Calculated properties

PBEsol+D3 predicts that Ca2Ag3AuGe2S4Se4 (P2) (remark: doubtful: it includes the strain energy of another functional's geometry) has an energy of mixing ΔE_mix (reference states: CaAu2GeS2Se2 and CaAg2GeS2Se2, both in space group C2) of 9.286 meV per atom.